{"formula": "Zr2CN", "sg": "P4/mmm, no. 123", "xc": "GGA-PBE", "lattice constant a [Å]": 3.288, "lattice constant c [Å]": 13.99}
{"formula": "InAlO3", "sg": "R32", "case": "Sn substituting for In, 25% Sn", "xc": "GGA-PBE", "calculated widest gap near the Fermi level [eV]": 2.090, "calculated gap between filled and empty levels [eV]": 0.000}
{"formula": "rutile SnO2", "sg": "P42/mnm", "case": "(100) surface, 7.2 Å film", "xc": "GGA-PBEsol", "surface energy [J/m2]": 1.29}
{"formula": "HfSiTe4", "sg": "Cmc2_1, no. 36", "xc": "PBE+D3(BJ)", "density [g/cm³]": 7.277, "mean distance to the nearest neighbour [Å]": 2.694, "lattice constant a [Å]": 3.929, "lattice constant b [Å]": 15.46, "lattice constant c [Å]": 10.77, "mean distance from Si to its 4 nearest neighbours [Å]": 2.651}
{"formula": "GaAl2P3", "sg": "P3m1", "xc": "HSE", "calculated band gap [eV]": 2.26}
{"formula": "Ga", "case": "(0001) slab, about 12 Å thick", "xc": "r2SCAN+D4", "density of states within about 0.2 eV of the Fermi level [states/eV per atom]": 0.440}
{"formula": "HfSi2", "case": "(001) film, about 9 Å thick", "xc": "r²SCAN", "calculated band gap [eV]": 0.00}
{"formula": "NiCoFe2B4", "sg": "Pm, no. 6", "case": "Mo-for-Fe substitution (site 1 of 2), 1 in 8", "xc": "GGA-PBE", "lattice constant a [Å]": 4.036, "lattice constant b [Å]": 2.992, "lattice constant c [Å]": 5.358, "mean distance from the doped site to its 7 nearest neighbours [Å]": 2.234, "change in volume per atom [%]": 2.543}
{"formula": "BaSrZrTiO6", "sg": "Pmmm", "xc": "SCAN", "hole mass (harmonic mean over directions) [m_e]": 1.289}
{"formula": "K4ZnP2", "sg": "R-3m", "case": "neutral Zn vacancy, 28-atom cell", "xc": "r²SCAN", "net spin moment of the cell [μB]": 0.001, "largest spin moment on one atom [μB]": 0.000}
{"formula": "Al2Fe3Si3", "sg": "P-1, no. 2", "case": "(010)-oriented surface, 11.8 Å film", "xc": "GGA-PBEsol", "work function [eV]": 4.80}
{"formula": "Sn2GeSeTe2", "sg": "P3m1, no. 156", "case": "neutral interstitial Se, 24-atom cell", "xc": "HSE", "calculated widest gap near the Fermi level [eV]": 0.381, "calculated gap between filled and empty levels [eV]": 0.381}
{"formula": "SnSi5C6", "sg": "P3m1, no. 156", "case": "neutral interstitial Si, 48-atom cell, from the pure elements", "xc": "PET-OMat-S (machine-learned potential)", "formation energy [eV]": 6.08}
{"formula": "In2GaAs3", "sg": "Imm2", "case": "(100) surface, 8.4 Å film", "xc": "AM05", "electron affinity [eV]": 3.68}
{"formula": "beta-PbO", "sg": "Pbcm, no. 57", "case": "free-standing 2D crystal, 1 layer", "xc": "HSE06+D3(BJ)", "ionization energy [eV]": 5.43}
{"formula": "Sc2SeTeS", "case": "free-standing 2D crystal", "xc": "HSE", "remark": "doubtful", "ionization energy [eV]": 6.07}